First-principles data

compound; symmetry; method; remark; result
Pt5Cu; P4/mmm; PET-OMat-S (machine-learned potential); -; ΔEf -0.1 eV per atom
IrRhZnAl; P4_2/mmc; DFT-r2SCAN; -; total-energy difference E − E(ordered F-43m) 13.16 meV/atom
Zn4SiGeO8; C2/m; DFT-r2SCAN; doubtful; hole effective mass mh* harmonically averaged over directions 2.549 m0
MgZn3S2Se2; Pmm2; PET-MAD-S 1.6 (machine-learned potential); -; ΔEf -1.1 eV per atom